Calculated properties

| Crystal | Space group | Case | Theory | Remark | Result |
|---|---|---|---|---|---|
| zirconium monogermanide | Cmcm | +1.5% isotropic strain within the (001) plane | DFT (LDA) | - | lowest optical phonon frequency at Γ (imaginary shown as negative) 94.13 cm^-1 |
| Nb₃TiMo₄ | P4/mmm | - | HSEsol | without LO-TO splitting | highest-frequency Γ mode without LO–TO splitting 290 cm^-1 |
| TiNb₃Cu₂Al₆ | R3m | - | DFT-r2SCAN | - | computed E_gap 0.00 eV |
| Hf2V3Mn | R-3m | - | DFT-r2SCAN | - | electronic DOS in a window of about ±0.2 eV centered on the Fermi energy 1.127 states/eV per atom |
| Hg₇Se₂Te₅ | R3m | - | DFT-PBEsol | - | mean atomic volume 32.8 Å3/atom |
| Ge₃Si₂C₃ | Fmm2 | - | DFT-r2SCAN | - | mean atomic volume 13.4 Å3/atom |
| W₂TiMoTe₈ | P6̄m2 | - | OFR2 | - | electronic DOS in a window of about ±0.4 eV centered on the Fermi energy 0.264 states/eV per atom |
| TiO2-II | Pbcn | +5.4% shear strain between [001] and [100] | r2SCAN+D3(BJ)-ATM | - | energy relative to the unstrained structure 12.14 meV atom⁻¹; shear stress σ_s 7.059 GPa |
| MgGa2SnO6 | R3 | - | WC | - | mean atomic volume 10.7 Å3/atom |
| Cu3Ag | I4/mmm | - | PET-OMAD-S (machine-learned potential) | - | mean atomic volume 12.7 Å3/atom |
| Mo₂WSe₆ | Cm | external pressure of 0.5 GPa | r2SCAN+D3(BJ) | - | computed smallest valence-to-conduction band gap at the same k-point 1.097 eV |
| Gd₃ScO | Pm3̄m | +2.4% isotropic strain within the (001) plane | DFT-PBEsol | not the ground state; without LO-TO splitting | highest-frequency Γ mode without LO–TO splitting 343 cm^-1 |